Calculated properties

r2SCAN+U gives La₂CuCoO₆ (R-3, rhombohedral) a ρ of 7.08 g cm⁻³.
DFT-r2SCAN predicts that Ti₂TaV₂B₆ (Cmmm, orthorhombic) has a reflectivity at 450 nm of 47 %, a reflectivity at 550 nm of 51 %, a reflectivity at 633 nm of 52 % and a reflectivity at 650 nm of 52 %.